Simulation summary

tetragonal SrZrO3 was studied in PBE, where its total-energy difference E − E_Pm-3m equals -33.99 meV/atom.